First-principles data

Within DFT (r2SCAN), a 2D sheet of monoclinic ZrTeSe<sub>4</sub> (P2/m) (1-layer) (remark: doubtful: it includes the strain energy of another functional's geometry) is found to have an energy of formation of -0.75 eV per atom.

Within WC, rhombohedral Ga<sub>4</sub>Al<sub>2</sub>N<sub>3</sub>As<sub>3</sub> (R3) (remark: doubtful: it includes the strain energy of another functional's geometry) is found to have an energy of formation of -0.35 eV per atom.

monoclinic Fe<sub>2</sub>IrRh<sub>3</sub>Pt<sub>3</sub> (Cm) was studied in DFT-PBEsol (remark: not the ground state), where its energy of formation equals -0.07 eV per atom.

Within hybrid DFT (HSE06), cubic LaCrCl<sub>6</sub> (Fm-3m) is found to have an energy of formation of -1.88 eV per atom.

tetragonal Hf<sub>2</sub>Nb<sub>2</sub>Zn (I4/mmm) was studied in DFT (LDA) (remark: doubtful: it includes the strain energy of another functional's geometry), where its energy of formation equals -0.10 eV per atom.

LaMoO4 (I41/amd) was studied in DFT (r2SCAN), where its energy of formation equals -2.81 eV per atom.

tetragonal Ca<sub>4</sub>AuZn (P4/mmm) was studied in r²SCAN+D3(BJ)-ATM, where its energy of formation equals -0.38 eV per atom.

Within TPSS, orthorhombic Cs<sub>2</sub>CdPb (Cmcm) (remark: doubtful: it includes the strain energy of another functional's geometry) is found to have an energy of formation of -0.12 eV per atom.

monoclinic Ca<sub>4</sub>FeMnNiC<sub>5</sub> (Cm) was studied in hybrid DFT (HSE06) (remark: doubtful), where its energy of formation equals -0.05 eV per atom.

monoclinic PdPtAs<sub>4</sub> (P2<sub>1</sub>/c) was studied in DFT (r2SCAN), where its energy of formation equals -0.48 eV per atom.

Within MS0, monoclinic Ag<sub>4</sub>Hg<sub>2</sub>SiGeS<sub>8</sub> (Pm) (remark: doubtful: it includes the strain energy of another functional's geometry) is found to have an energy of formation of -0.28 eV per atom.

Within r²SCAN+D3(BJ), monoclinic PtS<sub>2</sub>Cl<sub>2</sub> (C2/m) is found to have an energy of formation of -0.55 eV per atom.

Within MACE-MPA-0 (machine-learned potential), tetragonal V<sub>4</sub>Pt<sub>5</sub>Pd (P4/mmm) is found to have an energy of formation of -0.49 eV per atom.

In the lab, La2Se3 (I-43d) shows a formation enthalpy of -223 kcal/mol (298 K). rhombohedral La<sub>2</sub>Se<sub>3</sub> (R-3c) was studied in PET-OMat-S (machine-learned potential), where its energy of formation equals -1.98 eV per atom.

monoclinic GaAlSe<sub>3</sub> (C2/m) was studied in GAM (remark: doubtful: it includes the strain energy of another functional's geometry), where its energy of formation equals -0.28 eV per atom.

Within BEEF-vdW, trigonal CoPtCu<sub>4</sub> (P-3m1) (remark: doubtful: it includes the strain energy of another functional's geometry) is found to have an energy of formation of 0.05 eV per atom.

KBaHgSb (F-43m) was studied in r²SCAN+rVV10, where its energy of formation equals -0.81 eV per atom.

AgSn4 (Ccce) was studied in MACE-MPA-0 (machine-learned potential), where its energy of formation equals 0.03 eV per atom.

Within r²SCAN+rVV10, monoclinic SnGeSb<sub>4</sub>Te<sub>8</sub> (C2/m) is found to have an energy of formation of -0.14 eV per atom.

Within DFT-PBEsol, tetragonal In<sub>6</sub>AlGaAs<sub>6</sub>P<sub>2</sub> (I4/mmm) is found to have an energy of formation of -0.05 eV per atom.

rhombohedral Pt<sub>5</sub>Cu<sub>3</sub> (R-3m) was studied in DFT-PBEsol, where its energy of formation equals -0.14 eV per atom.

Within DFT (r2SCAN), L21 ThAu<sub>2</sub>In is found to have an energy of formation of -0.70 eV per atom.

rhombohedral Ta<sub>5</sub>W<sub>3</sub> (R32) was studied in hybrid DFT (HSE06) (remark: doubtful: it includes the strain energy of another functional's geometry), where its energy of formation equals 0.06 eV per atom.

monoclinic Ca<sub>2</sub>LaYGa<sub>4</sub>Si<sub>4</sub> (C2/m) was studied in MACE-MPA-0 (machine-learned potential), where its energy of formation equals -0.55 eV per atom.

hexagonal MgYAl (P-62m) was studied in OFR2 (remark: doubtful: it includes the strain energy of another functional's geometry), where its energy of formation equals -0.36 eV per atom.

tetragonal Hf<sub>2</sub>Pt<sub>3</sub> (I4/mmm) was studied in DFT-PBEsol, where its energy of formation equals -1.09 eV per atom.

hexagonal LaScMn<sub>6</sub>Rh<sub>6</sub>P<sub>8</sub> (P-6m2) was studied in OFR2 (remark: doubtful: it includes the strain energy of another functional's geometry), where its energy of formation equals -0.78 eV per atom.

Cd3Zn2S2Se3 (R3m) was studied in PET-MAD-S 1.6 (machine-learned potential), where its energy of formation equals -0.81 eV per atom.

Within SOGGA, Hf2ZrTi5N8 (R3m) (remark: doubtful: it includes the strain energy of another functional's geometry) is found to have an energy of formation of -1.92 eV per atom.

Within MACE-MPA-0+D3(BJ) (machine-learned potential), Mg2CdS2Se (Cmc21) is found to have an energy of formation of -1.17 eV per atom.

Within r²SCAN+rVV10, rhombohedral Cs<sub>4</sub>RbCuSb<sub>2</sub> (R-3m) is found to have an energy of formation of -0.49 eV per atom.

Within AM05, LaInZnSe3 (P21/m) (remark: doubtful: it includes the strain energy of another functional's geometry) is found to have an energy of formation of -1.06 eV per atom.